Computed values

| Formula | Space group | Case | Method | Remark | Result |
|---|---|---|---|---|---|
| Nb₃S₄ | P6₃/m | point defect Sb_Nb, site fraction 1/12 | r²SCAN | - | electronic DOS in a window of about ±0.4 eV centered on the Fermi energy 0.276 states/eV per atom |
| PdCoLaP₂ (110) surface | P4/nmm | 4.1 Å thick | LDA | - | electronic DOS in a window of about ±0.2 eV centered on the Fermi energy 0.492 states/eV per atom |
| Pt₂ZrS₆ | C2/m | - | HSE06+D3 | - | unit-cell parameter a 13.39 angstrom; b 3.566 angstrom; cell length c 7.966 angstrom; theoretical density 6.118 g cm⁻³; average nearest-neighbor distance 2.397 angstrom; angle β between the conventional lattice vectors a and c 106.0 deg |
| CrBO₄ | I4̄ | - | PBEsol | - | mean atomic volume 12.7 Å³ per atom |
| Pt₈Sb | I4/mmm | neutral point defect Sb_Pt (next to 11 Pt and 1 Sb), 27-atom supercell, Sb-rich conditions | r²SCAN | - | defect formation enthalpy ΔHf -0.31 eV |
| VTi | P4/nmm | point defect Hf_Ti, site fraction 1/16 | PBEsol | - | electronic DOS in a window of about ±0.4 eV centered on the Fermi energy 1.545 states/eV per atom |
| GaNiMgSr (112̄0) surface | R3m | 8.5 Å thick | HSE12s | - | electronic DOS in a window of about ±0.2 eV centered on the Fermi energy 0.537 states/eV per atom |
| CoLaPoO₆ (112̄0) surface | P312 | 5.2 Å thick | HSE06 | - | total magnetic moment per atom 0.22 μB per atom |
| FeScC₂ (100) surface | P4/nmm | 5.0 Å thick | r²SCAN | - | γ_surf 2.05 J/m2 |
| Zn₂CdSe₃ | P3m1 | - | PET-OMAD-S (machine-learned potential) | - | mean atomic volume 24.2 Å³ per atom |
| PdNi5Se8 | I-4m2 | - | r²SCAN | - | unit-cell parameter a 7.103 angstrom; cell length c 10.04 angstrom |
| CrMo₅C₆ | Imm2 | - | r²SCAN | - | unit-cell parameter a 2.887 angstrom; b 16.70 angstrom; cell length c 4.990 angstrom |
| Al₃In₄As₂Sb₅ | Cm | - | HSE06 | - | calculated E_LUMO − E_HOMO 0.171 eV |
| RuH (110) surface | Fm3̄m | 11.2 Å thick | vdW-DF3-opt2 | - | WF 4.67 eV |
| SrAu2SnSe4 | I222 | (010) surface, 15.8 Å film | r²SCAN | - | IP 5.56 eV |
| La2GeBr2 | P-3m1 | Sn substituting for Ge, 1 in 7 | r2SCAN+D3(BJ) | - | unit-cell parameter a 4.440 angstrom; cell length c 9.866 angstrom; ⟨d⟩ from the doped site to its 6 NNs 3.169 angstrom; volume change per atom 0.845 % |
| Al₈CuAgW₂ | P312 | point defect Zr_W (next to 9 Al and 3 Cu), site fraction 1/6 | r²SCAN | - | electronic DOS in a window of about ±0.4 eV centered on the Fermi energy 0.488 states/eV per atom |
| TaCl4 | C2/m | neutral Cl vacancy (site 3 of 3), 40-atom cell | r2SCAN+D3(BJ) | - | net spin magnetic moment per cell 1 μB; largest local magnetic moment (spin contribution) 0.307 μB |
| NbS | P3m1 | point defect Cd_Nb, site fraction 1/18 | r²SCAN | - | unit-cell parameter a 3.310 angstrom; cell length c 3.345 angstrom; ⟨d⟩ from the doped site to its 6 NNs 2.622 angstrom; volume change per atom 1.572 % |
| CuCo₃LaC | P6/mmm | - | r²SCAN | - | electronic DOS in a window of about ±0.4 eV centered on the Fermi energy 0.708 states/eV per atom |
| orthorhombic Co₂Si | - | point defect Ni_Si, site fraction 1/8 | HSE06 | doubtful: the cell isn't fully relaxed | electronic DOS in a window of about ±0.4 eV centered on the Fermi energy 0.169 states/eV per atom; spin polarization near the Fermi level 27.09 %; net spin magnetic moment per cell 25.65 μB; largest local magnetic moment (spin contribution) 2.051 μB |
| CdZnAs₈ | P1̄ | - | PBEsol | doubtful: the cell and its end members may not have kept one structure | mixing enthalpy with respect to P21/c CdAs₄ and P21/c ZnAs₄ 2.484 meV per atom |
| RhTe₆I₃ | R3̄c | point defect Ru_Rh, site fraction 1/4 | rev-vdW-DF2 | - | calculated largest energy gap near the Fermi level 0.693 eV; calculated E_LUMO − E_HOMO 0.000 eV |
| M-type TaGdO₄ | - | point defect Na_Gd, site fraction 1/4 | PBEsol | - | net spin magnetic moment per cell 19 μB; largest local magnetic moment (spin contribution) 6.860 μB |
| CaYPt2 | - | (110) film, about 10 Å thick (on the ordered crystal's own axes), with Ba for the outermost Ca | PBEsol | - | WF 2.68 eV |
| IrBaGe₃ | I4mm | - | r2SCAN+SOC | - | electronic DOS in a window of about ±0.4 eV centered on the Fermi energy 0.385 states/eV per atom |
| Co₂YSi₂ (100) surface | I4/mmm | 7.7 Å thick | PET-OMat-S (machine-learned potential) | - | γ_surf 2.02 J/m2 |
| Ir2CuO6 | P42/mnm | (100) surface, 6.7 Å film | HISS | - | electronic DOS in a window of about ±0.2 eV centered on the Fermi energy 0.102 states/eV per atom |
| Sr3SiO5 | P4/ncc | - | vdW-DF3-opt1 | - | calculated largest energy gap near the Fermi level 3.979 eV; calculated E_LUMO − E_HOMO 3.979 eV |
| RbHgF2Br | P21/m | - | GW (G0W0 from r2SCAN) | - | calculated Eg^dir 5.155 eV |
| SnTa₄C₂As | P6̄m2 | point defect Hf_Ta (site 1 of 2), site fraction 1/16 | PBEsol | - | ΔE_sub -0.83 eV |
| HgAuLi₃Hf | P3m1 | - | PBEsol | - | enthalpy of formation -0.28 eV per atom |